DFT results

Task: estimate the Boltzmann equation in PET-MAD, on a structure that the potential relaxed and DFT didn't result for Zn2NI (Pbca) (temperature: 300).
Answer: off-diagonal share of the lattice thermal conductivity at 300 K in an MLIP-based BTE calculation 33.33 %, relative contribution of four-phonon processes to the scattering of heat-carrying modes at 300 K, from the Boltzmann transport equation with a machine-learned potential 18.1 %, phonon mean free path at 50% cumulative lattice thermal conductivity at 300 K (BTE, machine-learning potential) 6.8 nm, lattice thermal conductivity along the a axis at 300 K from the Boltzmann transport equation with a machine learning interatomic potential 1.47 W m-1 K-1, κ_ph,b (300 K, MLIP + BTE) 1.22 W m-1 K-1 and lattice contribution to the c-axis thermal conductivity at 300 K from Boltzmann transport theory with a machine learning potential (MLP) 1.18 W m-1 K-1

Q: What does rev-vdW-DF2 give for HgSbP (P3m1)?
A: The net magnetization is 0.0 μ_B/atom.

Q: What does r2SCAN+rVV10 give for SrAl2Ge2As2 (R-3m)?
A: The elastic shear modulus is 47 GPa and the Young's modulus is 113 GPa.

Task: estimate the r²SCAN result for Ho6IrO12 (R-3).
Answer: crystallographic density D_x 9.07 g/cm^3 and energy above the convex hull of competing phases -27 meV per atom